A (11$\bar{2}$0)-oriented surface of ordered In$_{0.5}$Ga$_{0.5}$P (space group No. 156) (film thickness 8.1 Å) was studied in GGA-PBE, where its conduction band minimum below the vacuum level equals 3.77 eV. A 2D form of Pt$_2$Sn$_2$S$_7$Se (space group No. 8) (thickness 1 layer) was studied in DFT-LDA (remark: doubtful), where its conduction band minimum below the vacuum level equals 5.00 eV. Within GGA-PBEsol, a (11$\bar{2}$0)-oriented surface of ZnSiSb$_2$ (space group No. 160) (film thickness 4.3 Å) is found to have a conduction band minimum below the vacuum level of 4.40 eV. Within HSE06@PBE, a (11$\bar{2}$0)-oriented surface of ordered Ga$_{0.5}$Al$_{0.5}$N (space group No. 156) (film thickness 4.7 Å) is found to have a conduction band minimum below the vacuum level of 3.38 eV.